- homogeneous gas reaction in which Ru(CO)₃ oxidatively adds CH₃OH to afford RuH(CH₃O)(CO)₃: transition-state theory with Eckart tunneling on ωB97M-V//ωB97X-D3(BJ) (remark: this method missed its lab check on rates; overstated, as the saddle lies below the reactants; may be far slower at low pressure) log10 P_rxn (per collision, T = 100 °C, high-pressure limit) -3.9, log10 P_rxn (per collision, T = 200 °C, high-pressure limit) -4.2, log10 P_rxn (per collision, T = 300 °C, high-pressure limit) -4.4, log10 P_rxn (per collision, T = 400 °C, high-pressure limit) -4.5
- amorphous WO₃ with 4.1 OH/nm² (model of the native oxide on W), reaction O-H* + SiMe3(NMe2) → O-SiMe3* + HNMe2 (SiMe3(NMe2) = (dimethylamino)trimethylsilane), 1.46 nm² slab cell, gas phase at 10 Pa: transition-state theory on optB88-vdW//r²SCAN+rVV10 (remark: r2SCAN+rVV10 missed its lab check on sticking probabilities; a higher saddle may lie on the way; a lower path may exist; no saddle was found; one patch of a glass that a learned potential made; with estimated vibrations) log10 of the reaction probability per impingement at T = 250 °C 0.0